Si–N bond scission by aqueous HF in the presence of H3O⁺ for the SiH2(NH2)–NHSiH3 cluster model of H-rich SiN_x or polysilazane, 3 extra explicit H2O, [preassociated etchant] = 1 M, associative mechanism by r2SCAN-D4/SMD//B3LYP-D4 (remark: this method missed its lab check) => Gibbs free energy of the reactant complex relative to the separated reactants at 25 °C -19.0 kJ/mol, Gibbs free energy of the first intermediate (adduct) relative to the separated reactants at 25 °C -23.6 kJ/mol, ΔG(separated reactants → TS2) at 25 °C with 4 H transfers in TS2 -13.3 kJ/mol, relative Gibbs energy of the adduct INT2 (25 °C, separated reactants as zero) -57.1 kJ/mol, third transition-state free energy at 25 °C for silicon–fluorine bond formation with hydrogen transfer, referenced to infinitely separated reactants -35.1 kJ/mol, relative free energy ΔG of the adduct INT3 at 25 °C with the separated reactants as reference -73.3 kJ/mol
reaction SiH2(OH)-Si(SiH3)3 + F⁻ (Si-Si cleavage, aqueous, Si cluster model), 3 additional explicit H₂O, etchant at 1 mol L⁻¹, associative reaction path by r2SCAN-D4/SMD//B3LYP-D4 (remark: this method missed its lab check) => Gibbs free energy of the reactant complex relative to the separated reactants at 25 °C 12.3 kJ/mol, ΔG‡(TS1) vs. separated reactants (Si–F formation, 25 °C) 31.9 kJ/mol, Gibbs free energy of the first intermediate (adduct) relative to the separated reactants at 25 °C 28.9 kJ/mol, free energy of the Si–Si cleavage transition state TS2 at 25 °C relative to the reactants at infinite separation 46.6 kJ/mol, Gibbs free energy change at 25 °C from the separated reactants to the second intermediate, with the bond broken and a new group bonded to the central atom 6.5 kJ/mol, ΔG(TS3, H transfer) vs. separated reactants at 25 °C 5.6 kJ/mol
Si–N bond cleavage in Si(NHSiH3)2(OH)-NHSiH3 (a silicon nitride cluster model) by OH⁻ with N(CH3)4⁺ in aqueous solution, 3 extra explicit H2O, [preassociated etchant] = 1 M, associative mechanism by r2SCAN-D4/SMD//B3LYP-D4 (remark: this method missed its lab check) => Gibbs free energy of the reactant complex relative to the separated reactants at 25 °C -17.9 kJ/mol, ΔG‡(TS1) vs. separated reactants (Si–O formation, 25 °C) 39.8 kJ/mol, Gibbs free energy of the first intermediate (adduct) relative to the separated reactants at 25 °C 15.5 kJ/mol, G(TS2) − G(separated reactants) for H transfer at 25 °C 37.0 kJ/mol, relative Gibbs energy of the adduct INT2 (25 °C, separated reactants as zero) 37.3 kJ/mol, relative free energy of the product complex (PC) at 25 °C, with the sum of the isolated reactants set to zero -46.1 kJ/mol
water-induced splitting of the Si–N linkage of Si(NHSiH3)2(OH)-NHSiH3 (a molecular model of silicon nitride) in aqueous media, direct mechanism in pure water, no adduct, 3 extra explicit H2O by r2SCAN-D4/SMD//B3LYP-D4 (remark: this method missed its lab check) => Gibbs free energy of the reactant complex relative to the separated reactants at 25 °C 11.5 kJ/mol, free energy of activation for Si–O bond formation with Si–N bond cleavage and 3 hydrogen transfers at 25 °C, measured from the isolated reactants 91.6 kJ/mol, relative free energy of the product complex (PC) at 25 °C, with the sum of the isolated reactants set to zero -23.8 kJ/mol
aqueous oxidation of the Si-H bond of Si(SiH3)(PH2)(OH)-H (a cluster model of silicon with phosphorus) by H2O2, 3 extra explicit H2O, [etchant] = 1 M, multistep oxidation pathway by r2SCAN-D4/SMD//B3LYP-D4 (remark: this method missed its lab check) => Gibbs free energy of the reactant complex relative to the separated reactants at 25 °C 16.9 kJ/mol, Gibbs free energy of the intermediate (adduct) relative to the separated reactants at 25 °C 61.2 kJ/mol, G_rel of TS2 (H–O formation + Si–H scission + O–O scission + H transfer, 25 °C, zero at isolated reactants) 65.3 kJ/mol, relative free energy of the product complex (PC) at 25 °C, with the sum of the isolated reactants set to zero -428.0 kJ/mol
H3PO4-promoted Si–N hydrolysis of the silicon nitride model cluster Si(OH)3-NH2 in water, 3 additional explicit H₂O, etchant at 1 mol L⁻¹, associative reaction path by PBE0-D3(BJ)/SMD//B3LYP-D4 (remark: this method missed its lab check) => Gibbs free energy of the reactant complex relative to the separated reactants at 25 °C -21.3 kJ/mol, ΔG‡(TS1) vs. separated reactants (Si–O formation, 25 °C) 16.8 kJ/mol, Gibbs free energy of the first intermediate (adduct) relative to the separated reactants at 25 °C -2.6 kJ/mol, relative Gibbs energy of the adduct INT2 (25 °C, separated reactants as zero) -8.8 kJ/mol, G(TS3, Si-N breaking) − ΣG(isolated reactants) at 25 °C 2.4 kJ/mol, relative free energy of the product complex (PC) at 25 °C, with the sum of the isolated reactants set to zero -71.1 kJ/mol
the aqueous oxidation of the Ge-H bond of Ge(GeH3)2F-H (a cluster model of germanium) by HO2⁻, 3 further explicit waters, etchant at 1 mol/L, multistep oxidation by ωB97M-V/SMD//B3LYP-D4 (remark: this method missed its lab check) => Gibbs free energy of the reactant complex relative to the separated reactants at 25 °C 10.2 kJ/mol, Gibbs free energy of the intermediate (adduct) relative to the separated reactants at 25 °C -13.3 kJ/mol, relative free energy of the product complex (PC) at 25 °C, with the sum of the isolated reactants set to zero -382.5 kJ/mol
aqueous cleavage of the Ge-H bond of GeH(GeH3)2-H (a cluster model of germanium) by acid hydrolysis with H3O⁺, extra explicit H2O: 3, etchant: 1 mol/L, pathway: direct, no adduct by ωB97M-V/C-PCM//B3LYP-D4 (remark: this method missed its lab check) => Gibbs free energy of the reactant complex relative to the separated reactants at 25 °C 57.8 kJ/mol, activation free energy ΔG‡ for Ge–H scission with Ge–O bond formation and 2 H transfers at 25 °C (referenced to infinitely separated reactants) 148.2 kJ/mol, relative free energy of the product complex (PC) at 25 °C, with the sum of the isolated reactants set to zero 45.3 kJ/mol
attack of H3PO4(aq) that breaks the Si–N bond of Si(NH2)F2-NHSiH3 (a cluster representing silicon nitride), 3 additional explicit H₂O, etchant at 1 mol L⁻¹, associative reaction path by ωB97M-V/SMD//B3LYP-D4 (remark: this method missed its lab check) => Gibbs free energy of the reactant complex relative to the separated reactants at 25 °C 24.9 kJ/mol, Gibbs free energy of the first intermediate (adduct) relative to the separated reactants at 25 °C -31.7 kJ/mol, Gibbs free energy of TS2 (Si–O bond formation) relative to the separated reactants at 25 °C 0.3 kJ/mol, relative Gibbs energy of the adduct INT2 (25 °C, separated reactants as zero) -15.4 kJ/mol, relative free energy ΔG of the adduct INT3 at 25 °C with the separated reactants as reference -49.8 kJ/mol, ΔG of adduct intermediate IM4 with respect to the separate reactants at 25 °C -67.2 kJ/mol
the aqueous cleavage of the Sn-O bond of Sn(OH)3-OZn(OH)(H2O)2 (a cluster model of an oxide of In, Ga, Zn or Sn, such as IGZO or ITO) by HF with H3O⁺, 3 further explicit waters, etchant at 1 mol/L, its parts already together, a path on which the metal first binds the new group by PBE0-D3(BJ)/SMD//B3LYP-D4 (remark: this method missed its lab check; includes the metal's uptake of water; the metal may hold too few waters; forms with a further bridge, which can be much lower, were left out) => Gibbs free energy of the reactant complex relative to the separated reactants at 25 °C -124.6 kJ/mol, ΔG‡(TS1) vs. separated reactants (Sn–F formation, 25 °C) -106.0 kJ/mol, ΔG for forming the first intermediate, with the bond unbroken and a new non-water ligand on the metal, from the separate reactants at 25 °C -161.5 kJ/mol, ΔG(separated reactants → TS2) at 25 °C with 2 H transfers in TS2 -130.0 kJ/mol, relative free energy of the bond-intact second intermediate bearing a new non-aqua ligand on the metal (25 °C, sum of isolated reactants set to zero) -129.9 kJ/mol, relative free energy of the product complex (PC) at 25 °C, with the sum of the isolated reactants set to zero -145.3 kJ/mol
aqueous Si(OH)3-OSi(OH)3 + HF2⁻ reaction (Si–O cleavage, SiO2 cluster model), no further explicit waters, etchant at 1 mol/L, associative path by DLPNO-CCSD(T)/CBS//B3LYP-D4 plus ωB97M-V/SMD solvation (remark: this method missed its lab check; with so few waters the separated reactants lie too high, so the etchant seems too reactive) => Gibbs free energy of the reactant complex relative to the separated reactants at 25 °C -18.2 kJ/mol, ΔG‡(TS1) vs. separated reactants (Si–F formation, 25 °C) 14.6 kJ/mol, Gibbs free energy of the intermediate (adduct) relative to the separated reactants at 25 °C -2.7 kJ/mol, G_rel of transition state 2 (H transfer and Si–O bond rupture, 25 °C, zero at the isolated reactants) 22.8 kJ/mol, relative free energy of the product complex (PC) at 25 °C, with the sum of the isolated reactants set to zero -6.0 kJ/mol
oxidation of the Si-Si bond in the silicon cluster model SiH2(SiH3)-SiH3 by Cl2 in aqueous solution, 3 extra explicit waters, c(etchant) = 1 mol/L, oxidation in one step by LC-ωPBE-D3(BJ)/SMD//B3LYP-D4 (remark: this method missed its lab check) => Gibbs free energy of the reactant complex relative to the separated reactants at 25 °C 24.5 kJ/mol, Gibbs energy of the transition state relative to the separated reactants (Si-O forms, Si-Cl forms, Si-Si breaks, Cl-Cl breaks and 2 H transfers, 25 °C) 113.3 kJ/mol, relative free energy of the product complex (PC) at 25 °C, with the sum of the isolated reactants set to zero -354.3 kJ/mol
H3O⁺-assisted cleavage of the Si–N bond of Si(NH2)2(OH)-NHSiH3 (a Si3N4 model cluster) by H3PO4 in water, 3 extra explicit H2O, [preassociated etchant] = 1 M, associative mechanism by ωB97M-V/C-PCM//B3LYP-D4 (remark: this method missed its lab check) => Gibbs free energy of the reactant complex relative to the separated reactants at 25 °C -30.3 kJ/mol, ΔG‡(TS1) vs. separated reactants (Si–O formation, 25 °C) -33.2 kJ/mol, Gibbs free energy of the first intermediate (adduct) relative to the separated reactants at 25 °C -98.2 kJ/mol, G(TS2) − G(separated reactants) for H transfer at 25 °C -34.4 kJ/mol, relative Gibbs energy of the adduct INT2 (25 °C, separated reactants as zero) -63.8 kJ/mol, ΔG(TS3, H transfer) vs. separated reactants at 25 °C -47.3 kJ/mol
Ge–H bond scission in GeH3-H by F⁻(aq), extra explicit H2O: 3, etchant: 1 mol/L, pathway: direct, no adduct by LC-ωPBE-D3(BJ)/SMD//B3LYP-D4 (remark: this method missed its lab check) => Gibbs free energy of the reactant complex relative to the separated reactants at 25 °C 30.2 kJ/mol, transition-state Gibbs energy with respect to the separated reactants at 25 °C (Ge-F bond forming, Ge-H bond breaking, hydrogen transfer) 174.8 kJ/mol, relative free energy of the product complex (PC) at 25 °C, with the sum of the isolated reactants set to zero 47.5 kJ/mol
Si–O bond cleavage in Si(OSiH3)3-OH (SiO2 cluster model) by acetic acid in aqueous solution, 3 additional explicit H₂O, etchant at 1 mol L⁻¹, associative reaction path by LC-ωPBE-D3(BJ)/SMD//B3LYP-D4 (remark: this method missed its lab check) => Gibbs free energy of the reactant complex relative to the separated reactants at 25 °C 15.8 kJ/mol, Gibbs free energy of the first transition state (Si-O bond formation and H transfer) relative to the separated reactants at 25 °C 60.7 kJ/mol, Gibbs free energy of the intermediate (adduct) relative to the separated reactants at 25 °C 55.0 kJ/mol, free energy of the second transition state (Si–O bond breaking) relative to the isolated reactants at 25 °C 67.8 kJ/mol, relative free energy of the product complex (PC) at 25 °C, with the sum of the isolated reactants set to zero 45.5 kJ/mol
the aqueous cleavage of the Ge-H bond of GeH(GeH3)2-H (a cluster model of germanium) by F⁻, no further explicit waters, etchant at 1 mol/L, direct path with no adduct by LC-ωPBE-D3(BJ)/SMD//B3LYP-D4 (remark: this method missed its lab check; with so few waters the separated reactants lie too high, so the etchant seems too reactive) => Gibbs free energy of the reactant complex relative to the separated reactants at 25 °C 17.2 kJ/mol, relative free energy of the product complex (PC) at 25 °C, with the sum of the isolated reactants set to zero 125.5 kJ/mol
the aqueous cleavage of the Si-O bond of SiH-O at a corner of the cage Si4O6, whose other corners bear H (a cluster model of hydrogen silsesquioxane) by HF2⁻, 3 further explicit waters, etchant at 1 mol/L, associative path by PBE0-D3(BJ)/SMD//B3LYP-D4 (remark: this method missed its lab check) => Gibbs free energy of the reactant complex relative to the separated reactants at 25 °C 31.2 kJ/mol, Gibbs free energy of the intermediate (adduct) relative to the separated reactants at 25 °C 4.3 kJ/mol, free energy of the second transition state (Si–O bond breaking) relative to the isolated reactants at 25 °C 12.0 kJ/mol, relative free energy of the product complex (PC) at 25 °C, with the sum of the isolated reactants set to zero -67.2 kJ/mol
the aqueous cleavage of the Ti-O bond of TiF3-OTi(OH)3 (a cluster model of TiO2) by HF with H3O⁺, 3 further explicit waters, etchant at 1 mol/L, its parts already together, a path on which the metal first binds the new group by ωB97M-V/SMD//B3LYP-D4 (remark: this method missed its lab check; includes the metal's uptake of water; the metal may hold too few waters; forms with a further bridge, which can be much lower, were left out) => Gibbs free energy of the reactant complex relative to the separated reactants at 25 °C -44.6 kJ/mol, Gibbs free energy of the first transition state (Ti-F bond formation and H transfer) relative to the separated reactants at 25 °C -29.9 kJ/mol, G(intermediate) − G(separated reactants) at 25 °C (bond intact, new non-aqua ligand on the metal) -83.8 kJ/mol, free energy of the second transition state (Ti–O bond breaking) relative to the isolated reactants at 25 °C -42.1 kJ/mol, relative free energy of the product complex (PC) at 25 °C, with the sum of the isolated reactants set to zero -55.8 kJ/mol
HF-induced scission of the Ge–O linkage of GeH3-OH in the aqueous phase, 3 additional explicit H₂O, etchant at 1 mol L⁻¹, associative reaction path by LC-ωPBE-D3(BJ)/SMD//B3LYP-D4 (remark: this method missed its lab check) => Gibbs free energy of the reactant complex relative to the separated reactants at 25 °C 16.5 kJ/mol, Gibbs free energy of the first intermediate (adduct) relative to the separated reactants at 25 °C 64.7 kJ/mol, relative Gibbs energy of the adduct INT2 (25 °C, separated reactants as zero) 11.4 kJ/mol, relative free energy of the product complex (PC) at 25 °C, with the sum of the isolated reactants set to zero 12.4 kJ/mol
the aqueous cleavage of the Si-C bond of Si(OSiH3)3-CH3 (a cluster model of a low-k organosilicate) by water, 3 further explicit waters, in pure water, associative path by PBE0-D3(BJ)/SMD//B3LYP-D4 (remark: this method missed its lab check) => Gibbs free energy of the reactant complex relative to the separated reactants at 25 °C 26.9 kJ/mol, Gibbs activation energy ΔG‡ of TS1 measured from the separate reactants (2 H transfers with formation of the Si-O bond, 25 °C) 114.1 kJ/mol, Gibbs energy at 25 °C of the second transition state, where the Si–C bond is cleaved and hydrogen is transferred, referenced to infinitely separated reactants 200.1 kJ/mol, relative free energy of the product complex (PC) at 25 °C, with the sum of the isolated reactants set to zero -61.0 kJ/mol
Zn-O bond cleavage in Zn(OH)(H2O)2-OIn(OH)2(H2O) (a cluster model for In, Ga, Zn or Sn oxides such as IGZO or ITO) by OH⁻ in aqueous solution, with 3 extra water molecules treated explicitly, 1 mol L⁻¹ etchant, via hydrolysis by LC-ωPBE-D3(BJ)/SMD//B3LYP-D4 (remark: this method missed its lab check; includes the metal's uptake of water; the metal may hold too few waters; forms with a further bridge, which can be much lower, were left out) => Gibbs free energy of the reactant complex relative to the separated reactants at 25 °C -29.8 kJ/mol, Gibbs free energy of activation for Zn–O bond cleavage at 25 °C relative to the separated reactants 18.9 kJ/mol, relative free energy of the product complex (PC) at 25 °C, with the sum of the isolated reactants set to zero -10.7 kJ/mol
aqueous cleavage of the Si-Si bond of SiH2(OH)-SiH2CH3 (a cluster model of carbon-doped silicon) by OH⁻, 3 additional explicit H₂O, etchant at 1 mol L⁻¹, associative reaction path by LC-ωPBE-D3(BJ)/SMD//B3LYP-D4 (remark: this method missed its lab check) => Gibbs free energy of the reactant complex relative to the separated reactants at 25 °C -6.5 kJ/mol, ΔG‡(TS1) vs. separated reactants (Si–O formation, 25 °C) 51.1 kJ/mol, Gibbs free energy of the intermediate (adduct) relative to the separated reactants at 25 °C 22.8 kJ/mol, free energy of the second transition state (Si–Si bond breaking with hydrogen transfer) with respect to the isolated reactants at 25 °C 70.5 kJ/mol, relative free energy of the product complex (PC) at 25 °C, with the sum of the isolated reactants set to zero -100.3 kJ/mol
the aqueous cleavage of the Si-F bond of Si(OSiH3)2(OH)-F (a cluster model of fluorinated SiO2) by OH⁻, 3 further explicit waters, etchant at 1 mol/L, associative path by ωB97M-V/SMD//B3LYP-D4 (remark: this method missed its lab check) => Gibbs free energy of the reactant complex relative to the separated reactants at 25 °C -29.0 kJ/mol, Gibbs activation energy ΔG‡ of TS1 measured from the separate reactants (2 H transfers with formation of the Si-O bond, 25 °C) 32.3 kJ/mol, Gibbs free energy of the intermediate (adduct) relative to the separated reactants at 25 °C -26.6 kJ/mol, free energy of the second transition state (Si–F bond breaking) relative to the isolated reactants at 25 °C -18.4 kJ/mol, relative free energy of the product complex (PC) at 25 °C, with the sum of the isolated reactants set to zero -34.0 kJ/mol
the aqueous cleavage of the Nb-N bond of NbO(OH)2-NHNbO(OH)2 (a cluster model of the oxidised surface of a nitride of Nb) by acid hydrolysis with H3O⁺, 3 further explicit waters, etchant at 1 mol/L, hydrolysis by ωB97M-V/C-PCM//B3LYP-D4 (remark: this method missed its lab check; includes the metal's uptake of water; the metal may hold too few waters; forms with a further bridge, which can be much lower, were left out) => Gibbs free energy of the reactant complex relative to the separated reactants at 25 °C -74.0 kJ/mol, relative free energy of the product complex (PC) at 25 °C, with the sum of the isolated reactants set to zero -75.0 kJ/mol